Crystal  System  Theory  Remark  Mo Bader charge (ground state) [e]  Final-state partial charge on Mo from Bader analysis, including the charge of the core hole [e]
(110) surface of molybdenum with a 2×1 superstructure of oxygen in threefold hollows at half-monolayer coverage  surface Mo atom (bonded to 10 Mo, and to O of the adsorbate; 1.2 Å below the adsorbate-free surface's top heavy atom) beside reacted 2,2,6,6-tetramethyl-3,5-heptanedione (enol) (split into C11H19O2 (on Mo) and H (on O)), coverage 0.55 × 10¹⁴ cm⁻²  r2SCAN on r2SCAN+rVV10 geometries  other products may be lower  0.21  -0.20